Simulation summary

| Crystal | Space group | System | Method | Remark | Thermodynamic transition level ε(+2/+1) relative to the valence band maximum at a hydrostatic volumetric strain of -1.5% [eV] | Thermodynamic transition level ε(+2/+1) relative to the valence band maximum at a hydrostatic volumetric strain of +1.5% [eV] | CTL (+2/+1) referenced to the valence band edge, -2% in-plane biaxial strain on (001) [eV] | CTL (+2/+1) referenced to the valence band edge, +2% in-plane biaxial strain on (001) [eV] | Fermi level above EV at which the stable charge state changes between +2 and +1, for the lowest-energy defect orientation at -1% strain under uniaxial stress along [100] [eV] | Fermi level above EV at which the stable charge state changes between +2 and +1, for the lowest-energy defect orientation at +1% strain under uniaxial stress along [100] [eV] |
|---|---|---|---|---|---|---|---|---|---|---|
| wurtzite GaN | P63mc | Os on Ga's site, in its lowest form at each charge | HSE06 | not checked against measurements | 0.980 | 1.027 | 0.886 | 0.987 | 0.949 | 0.992 |